Calculated properties

1. individual Ag adatom on Al(111) at +3% (tensile) in-plane biaxial strain: transition-state theory on PBEsol with r2SCAN+rVV10's prefactor (remark: not checked against measurements; only a scale, as the barrier is under 3 kT) hopping rate per path in the easiest direction at 25 °C 2.4e+11 s⁻¹, hopping rate per path in the easiest direction at 100 °C 3.5e+11 s⁻¹, hopping rate per path in the easiest direction at 250 °C 5.4e+11 s⁻¹, hopping rate per path in the easiest direction at 400 °C 6.8e+11 s⁻¹